Q: What does DFT (r2SCAN) give for V2W2Ru [#139]?
A: The volume is 14.3 Å³ per atom.

Task: estimate the DFT (r2SCAN) result for MgZnIn2N2S2 [Pca21].
Answer: net moment 0.00 μB per atom

Q: What does r2SCAN+rVV10 give for Ir(001) deposited on BeAl2O4(100) (remark: this method failed a lab check: a work of adhesion's change between two substrates)?
A: The work of separation is 1.99 J/m², the work of adhesion (at most twice the metal's surface energy) is 1.99 J/m² and the contact angle is 116 degrees.

Q: What does r2SCAN+rVV10 give for the CaS(100)/Rb2Se(111) interface?
A: The work of separation is 0.205 J/m², the shortest distance across is 3.23 Å and the interface dipole is 0.876 eV.

Task: estimate the r2SCAN+rVV10 result for the ScNbO4(010)/CdTe(110) interface.
Answer: work of separation 0.285 J/m², shortest distance across 2.39 Å and interface dipole -0.232 eV

Q: What does r2SCAN+rVV10 give for Fm-3m RbF(100) on R-3m RbPrSe2(10-11)?
A: The work of separation is 0.233 J/m², the shortest distance across is 2.78 Å and the interface dipole is -0.325 eV.

Q: What does r2SCAN+rVV10 with HSE06 band edges give for MgAg(110) deposited on AlGaN2(010) [wurtzite (10-10)], fit 3 (remark: this method failed a lab check: a barrier's change between two metals on one substrate)?
A: The electron barrier is 2.24 eV and the hole barrier is 2.15 eV.

Q: What does r2SCAN+rVV10 give for I-42m Zr3GeO8(001) on Fm-3m NdN(100)?
A: The work of separation is 2.07 J/m², the shortest distance across is 2.05 Å and the interface dipole is 2.16 eV.

Task: estimate the r2SCAN+rVV10 result for Ti2ReCo2Be [#123] (partner: MgO(001)).
Answer: work of adhesion to MgO(001) by r2SCAN+rVV10 2.87 J/m² and wetting ratio with MgO(001) by r2SCAN+rVV10 0.48

Q: What does r2SCAN+rVV10 give for the TiNBr/TeO2 vdW heterojunction?
A: The binding energy is 12.4 meV/Å², the spacing is 3.11 Å and the interface dipole is -0.00502 eV.

Task: estimate the DFT (r2SCAN) result for the (112) surface of MnB [I41/amd].
Answer: surface energy 2.44 J/m²

Q: What does r2SCAN+rVV10 give for the β-W(100)/MgS(100) interface, fit 2?
A: The shortest distance across is 2.53 Å and the interface dipole is 2.13 eV.

Q: What does r2SCAN with HSE06 band edges give for the CoSi2–BeTe(110) interface (remark: this method failed a lab check: a barrier's change between two contacts on one III–V crystal; this method failed a lab check: a barrier's change between two nitrides or other such compounds on Si or Ge)?
A: The electron barrier is 1.74 eV and the hole barrier is 0.665 eV.

Task: estimate the r2SCAN+rVV10 with HSE06 band edges result for MgBr2(0001)/WS2(0001).
Answer: valence offset (film less substrate) -2.42 eV and conduction offset (film less substrate) 1.54 eV

Task: estimate the r2SCAN+rVV10 result for Fm-3m VN(100) on Fm-3m Pt(100), fit 3.
Answer: work of separation 2.80 J/m², shortest distance across 2.13 Å and contact potential -2.25 eV

Q: What does r2SCAN+rVV10 give for the Al(100)/trigonal La2O3(0001) interface, fit 2 (remark: this method failed a lab check: work of separation)?
A: The work of separation is 1.09 J/m².

Task: estimate the r2SCAN+rVV10 result for the Ag2BaGeS4(100)/Ag2BaSnS4(010) interface.
Answer: work of separation 0.938 J/m², shortest distance across 2.74 Å and interface dipole -0.0810 eV

Q: What does r2SCAN+rVV10 with HSE06 band edges give for Ru(0001) on HfGeO4(001) (scheelite structure)?
A: The electron barrier is 2.07 eV.

Task: estimate the DFT (r2SCAN) result for the ScSi–InP(110) interface.
Answer: interface energy -0.0790 J/m²

Task: estimate the DFT (PBEsol) result for Ca4PtSn3 [#123].
Answer: shear modulus 29 GPa and Young's modulus 72 GPa

Q: What does HSE06 with spin–orbit coupling give for a HgxZn1−xSe (x = 0.5)/InxGa1−xAs (x = 0.4375) heterostructure (substrate: InP(110))?
A: The hole barrier from the first layer into the second is -0.498 eV, the theoretical first layer's gap is 0.850 eV and the theoretical second layer's gap is 0.601 eV.

Task: estimate the r2SCAN+rVV10 result for the RuO2(110)/MgO(100) interface.
Answer: shortest distance across 2.07 Å and interface dipole 1.28 eV

Task: estimate the r2SCAN with HSE06 band edges result for the Ti5Si3–BeTe(110) interface (remark: this method failed a lab check: a barrier's change between two contacts on one III–V crystal; this method failed a lab check: a barrier's change between two nitrides or other such compounds on Si or Ge).
Answer: electron barrier 1.34 eV and hole barrier 1.06 eV

Q: What does r2SCAN+rVV10 give for tellurium trioxide [#204]?
A: The energy of formation is -0.97 eV per atom.
As measured, TeO3 (R-3c) has a formation enthalpy of -348 kJ/mol (298 K).

Task: estimate the r2SCAN+rVV10 with HSE06 band edges result for LaTaO4(100)/CdTe(110).
Answer: valence offset (film less substrate) -2.57 eV and conduction offset (film less substrate) 1.14 eV

Task: estimate the r2SCAN+rVV10 result for the BaF2(111)/RbSmSe2(0001) interface.
Answer: work of separation 0.246 J/m², shortest distance across 2.93 Å and interface dipole 0.970 eV

Q: What does r2SCAN+rVV10 give for the TaTe2(20-1)/SnS2(0001) interface?
A: The shortest distance across is 3.72 Å and the interface dipole is -0.322 eV.

Q: What does r2SCAN+rVV10 with HSE06 band edges give for AuSn(10-10) deposited on NaCl(100) (remark: this method failed a lab check: a barrier's change between two metals on one substrate)?
A: The electron barrier is 2.96 eV and the hole barrier is 3.73 eV.

Task: estimate the r2SCAN+rVV10 with HSE06 band edges result for YGe3(010) deposited on AlGaAs2(001) [zincblende (100)] (remark: this method failed a lab check: a barrier's change between two metals on one substrate).
Answer: electron barrier 0.951 eV and hole barrier 0.799 eV

Q: What does r2SCAN+rVV10 with HSE06 band edges give for KZnF3(100)/K2HgO2(001)?
A: The valence offset (film less substrate) is -0.804 eV and the conduction offset (film less substrate) is 2.29 eV.

Q: What does r2SCAN+rVV10 give for the LaGa2(10-12)/LiF(100) interface (remark: this method failed a lab check: work of separation)?
A: The work of separation is 0.454 J/m².

Task: estimate the DFT (r2SCAN) result for AgTi2NbTe6 [#12] (remark: the magnetic order is undecided).
Answer: net moment 0.20 μB per atom